First-principles data

crystal; space group; case; functional; remark; defect formation energy [eV]
Ge2SiN4; Cc; neutral Si-on-Ge antisite (site 2 of 2), 28-atom cell, from the pure elements; DFT-LDA; doubtful: it includes the strain energy of another functional's geometry; -2.45